At the r2SCAN meta-GGA level, HfScLi2N3 (P21/m, #11) shows a calculated density of 6.42 g/cm³, an energy above the lowest-energy combination of other phases of 4 meV/atom and a cohesive energy Ec of 5.58 eV atom⁻¹.
At the r2SCAN meta-GGA level, Pd5LaCs2As2 (I4/mmm, #139) shows a calculated density of 7.18 g/cm³, an energy above the lowest-energy combination of other phases of -7 meV/atom, a cohesive energy Ec of 3.83 eV atom⁻¹ and a total DOS at the Fermi energy of 0.23 per eV per atom.
At the r2SCAN+rVV10 level, MnHfVO8 (P-1) shows a calculated density of 3.91 g/cm³ and a cohesive energy Ec of 5.72 eV atom⁻¹.
In experiments on TiO2 (phase not stated), the density is 4.26 g/cm³ (theoretical density) and the cohesive energy is 1913 kJ/mol, or 6.609 eV per atom (enthalpy of atomisation at 298.15 K). According to r2SCAN meta-GGA, TiO2 (C2/m, #12) has a calculated density of 3.72 g/cm³, an energy above the lowest-energy combination of other phases of 34 meV/atom and a cohesive energy Ec of 6.75 eV atom⁻¹.
In the lab, NaSbTe2 (cubic, Fm-3m) shows a density of 5.24 g/cm³ (calculated from lattice parameters; quenched, metastable). According to r2SCAN+rVV10, NaSbTe2 (P-3m1) has a calculated density of 5.32 g/cm³, an energy above the lowest-energy combination of other phases of 9 meV/atom and a cohesive energy Ec of 2.74 eV atom⁻¹.
At the r2SCAN+rVV10 level, RbGe4BSe10 (I-4, #82) shows a calculated density of 3.57 g/cm³ and a cohesive energy Ec of 3.54 eV atom⁻¹.
At the r2SCAN meta-GGA level, Sn4Cu4Zr3 (I-42m, #121) shows a calculated density of 7.16 g/cm³, an energy above the lowest-energy combination of other phases of 40 meV/atom, a cohesive energy Ec of 4.45 eV atom⁻¹ and a total DOS at the Fermi energy of 0.03 per eV per atom.
At the r2SCAN meta-GGA level, Co2HfSi2 (I4/mmm, #139) shows a calculated density of 8.96 g/cm³, an energy above the lowest-energy combination of other phases of -11 meV/atom, a cohesive energy Ec of 5.72 eV atom⁻¹ and a total DOS at the Fermi energy of 0.40 per eV per atom.
According to r2SCAN+U, Ac4Co3GaO12 (P-1) has a calculated density of 9.07 g/cm³ and an energy above the lowest-energy combination of other phases of 20 meV/atom.
According to r2SCAN+rVV10, Ga5NaS8 (P-42m, #111) has a calculated density of 3.29 g/cm³, an energy above the lowest-energy combination of other phases of 23 meV/atom and a cohesive energy Ec of 3.82 eV atom⁻¹.
At the r2SCAN meta-GGA level, Zn2As2O7 (P21/c, #14) shows a calculated density of 4.88 g/cm³, an energy above the lowest-energy combination of other phases of 4 meV/atom and a cohesive energy Ec of 4.07 eV atom⁻¹.
According to vdW-DF3-opt2, Pd2S3 (Pmmn, #59) has a calculated density of 4.87 g/cm³, an energy above the lowest-energy combination of other phases of 77 meV/atom and a total DOS at the Fermi energy of 0.04 per eV per atom.
At the r2SCAN meta-GGA level, AlMg3 (Pm-3m, #221) shows a calculated density of 2.01 g/cm³, an energy above the lowest-energy combination of other phases of 24 meV/atom, a cohesive energy Ec of 2.17 eV atom⁻¹ and a total DOS at the Fermi energy of 0.37 per eV per atom.
According to r2SCAN meta-GGA, Ga2SiO5 (Pnma, #62) has a calculated density of 4.57 g/cm³, an energy above the lowest-energy combination of other phases of 18 meV/atom and a cohesive energy Ec of 5.49 eV atom⁻¹.
According to r2SCAN meta-GGA, Sn2Hf4N3 (C2/m, #12) has a calculated density of 11.76 g/cm³, a cohesive energy Ec of 6.42 eV atom⁻¹ and a total DOS at the Fermi energy of 0.349 per eV per atom.
At the r2SCAN meta-GGA level, ZrHf2InRb3CsSbO12 (P1, #1) shows a calculated density of 5.78 g/cm³ and an energy above the lowest-energy combination of other phases of 57 meV/atom.
At the r2SCAN+rVV10 level, Ru2TaZr (Fm-3m, #225) shows a calculated density of 12.08 g/cm³, an energy above the lowest-energy combination of other phases of 56 meV/atom, a cohesive energy Ec of 7.44 eV atom⁻¹ and a total DOS at the Fermi energy of 0.74 per eV per atom.
According to r2SCAN meta-GGA, Nd2Si3O9 (P63/mcm, #193) has a calculated density of 4.27 g/cm³ and an energy above the lowest-energy combination of other phases of 47 meV/atom.
According to r2SCAN+U, IrCuBa2O6 (I4/m, #87) has a calculated density of 7.82 g/cm³ and an energy above the lowest-energy combination of other phases of 9 meV/atom.
According to r2SCAN meta-GGA, Ga4PtCs6S10 (Immm, #71) has a calculated density of 3.85 g/cm³ and a cohesive energy Ec of 3.60 eV atom⁻¹.
At the vdW-DF-cx level, TiNb2S6 (P-3m1) shows a calculated density of 4.28 g/cm³, an energy above the lowest-energy combination of other phases of 14 meV/atom and a total DOS at the Fermi energy of 0.63 per eV per atom.
According to r2SCAN meta-GGA, Ti6Rh4Au3 (I4/mmm) has a calculated density of 10.50 g/cm³, a cohesive energy Ec of 5.27 eV atom⁻¹ and a total DOS at the Fermi energy of 0.702 per eV per atom.
According to r2SCAN meta-GGA, Ti5C4N (R-3m, #166) has a calculated density of 5.00 g/cm³, an energy above the lowest-energy combination of other phases of 8 meV/atom, a cohesive energy Ec of 7.05 eV atom⁻¹ and a total DOS at the Fermi energy of 0.20 per eV per atom.
At the r2SCAN meta-GGA level, Hf6Sc9BaCs2N18 (P-31m, #162) shows a calculated density of 7.53 g/cm³, a cohesive energy Ec of 6.40 eV atom⁻¹ and a total DOS at the Fermi energy of 0.09 per eV per atom.